We ran MS-B86bl on In₂Al₂Ga₂Te₅Se [Cm, #8] and found that its effective mass of electrons is 0.21 m_e. When a (101)-oriented surface of FeNi₂ [I4₁/amd, #141] (10.3 Å film) is calculated with r2SCAN, the workfunction is 4.37 eV. When TiSn₃S₃Se₅ [Pm, #6] is calculated with r2SCAN-L (remark: doubtful: it includes the strain energy of another functional's geometry), the formation enthalpy is -0.62 eV atom⁻¹. We ran HSE06 on a (100)-oriented surface of CrB-type zirconium monosilicide (7.5 Å film) (remark: doubtful: it includes the strain energy of another functional's geometry) and found that its surface energy is 2.51 J m⁻².